crystal	case	functional	remark	In 3d core-level binding energy shift relative to the In average in the defect-free film [eV]
amorphous InGaZnO4 of low density (5.53 g/cm³)	In atom (with a share of the trapped electrons; neighbours O at 2.07, 2.15, 2.25 and 2.50 Å; nearest metal In at 2.86 Å; 2.55 Å from the defect) at interstitial H (charge -1; as a hydroxyl; nearest metals Zn at 2.5 Å, Zn at 2.5 Å, In at 2.6 Å, Ga at 2.7 Å and Ga at 2.9 Å)	r2SCAN ΔSCF	not checked against measurements; a learned potential made the glass; metals trap two of the electrons, and in HSE06 such forms are almost never as stable as charge +1; without the cell's charged background, about 0.2 eV higher per unit of positive charge	0.01